Compound	Space group	Case	Method	Result
WInO4	P21/c	-3.6% uniaxial strain along [100]	GGA-PBEsol	lowest optical phonon frequency at Γ (imaginary shown as negative) 82.57 1/cm
Mg2CdZnO4	#8	-	r²SCAN+D3(BJ)-ATM	E_f -2.12 eV atom⁻¹
Sc2HfInC	P4/mmm	-	HISS+SOC	B0 127 GPa
SrMg2H6	P-31m	-1.5% biaxial strain in the (11-20) plane	HISS	average volume per atom 12.7 Å³/atom
GaAlAs2	#156	(0001)-plane biaxial strain: +1.5%	PET-MAD-S 1.6 (machine-learned potential)	elastic strain energy 4.956 meV atom⁻¹; ⟨σ∥⟩ (tension positive) 2.260 GPa
HgSb2Se2Cl2	C2/m	+0.8% biaxial strain in the (001) plane	r²SCAN	maximum first-shell bond length around selenium 2.794 angstrom; out-of-plane strain ε⊥ for the (001) orientation -0.763 %
IrRhCuGa	#216	-	PET-OMAD-S (machine-learned potential)	average volume per atom 13.0 Å³/atom
ZnHfN2	#156	at a pressure of 5 GPa	r²SCAN	computed minimum direct band gap 3.189 eV